YPtCu (P-6m2) by DFT (r2SCAN) => unscreened intraband plasma energy 4.81 eV, minimum unscreened plasma energy over polarizations 4.04 eV, lowest plasmon frequency 11.32 eV, solar absorptance of an opaque sample 42 %, VLT (10 nm film) 23 %, width of the photon-energy range with hyperbolic dispersion 0.00 eV
cubic Ti₂MnFe (Fm-3m) by DFT (r2SCAN) => unscreened intraband plasma energy 5.82 eV, lowest plasmon frequency 15.65 eV, solar absorptance of an opaque sample 43 %, VLT (10 nm film) 28 %, absorptive part ε_2 of the interband dielectric function averaged from 800 to 2500 nm 22
orthorhombic Hf₅Rh₆In (Immm) by DFT (r2SCAN) => unscreened intraband plasma energy 3.42 eV, minimum unscreened plasma energy over polarizations 2.45 eV, lowest plasmon frequency 12.93 eV, solar absorptance of an opaque sample 46 %, VLT (10 nm film) 36 %, width of the photon-energy range with hyperbolic dispersion 0.00 eV
RhSe (Cmcm) by r²SCAN+rVV10 => unscreened intraband plasma energy 3.92 eV, minimum unscreened plasma energy over polarizations 3.37 eV, lowest plasmon frequency 14.82 eV, solar absorptance of an opaque sample 52 %, VLT (10 nm film) 36 %, width of the photon-energy range with hyperbolic dispersion 0.79 eV
Ba2Pt2Ag (Immm) by DFT (r2SCAN) => unscreened intraband plasma energy 3.42 eV, minimum unscreened plasma energy over polarizations 2.15 eV, lowest plasmon frequency 19.78 eV, solar absorptance of an opaque sample 54 %, VLT (10 nm film) 35 %, width of the photon-energy range with hyperbolic dispersion 0.00 eV
monoclinic Sr₃Rh₄Ga₂ (C2/m) by DFT (r2SCAN) => unscreened intraband plasma energy 3.04 eV, minimum unscreened plasma energy over polarizations 2.03 eV, lowest plasmon frequency 11.08 eV, quasi-static Q_LSPR (−ε_1/ε_2) at 633 nm 0.04, solar absorptance of an opaque sample 46 %, VLT (10 nm film) 31 %
hexagonal Hf₅Si₃N (P6₃/mcm) by DFT (r2SCAN) => unscreened intraband plasma energy 2.85 eV, minimum unscreened plasma energy over polarizations 2.40 eV, lowest plasmon frequency 19.25 eV, solar absorptance of an opaque sample 49 %, VLT (10 nm film) 25 %, width of the photon-energy range with hyperbolic dispersion 0.00 eV
tetragonal Mg₅Pd₄Ag (P4/mmm) by DFT (r2SCAN) => unscreened intraband plasma energy 6.82 eV, minimum unscreened plasma energy over polarizations 6.37 eV, lowest plasmon frequency 13.89 eV, quasi-static Q_LSPR (−ε_1/ε_2) at 633 nm 2.1, solar absorptance of an opaque sample 21 %, VLT (10 nm film) 47 %